Computed values

Calculations on Li2VBr4 in Cmmm with r2SCAN+U yield a maximum local magnetic moment of 2.59 μB, a magnetic polarization J of 0.00 T and an energy change from FM to the most stable non-FM ordering of -5 meV per magnetic atom.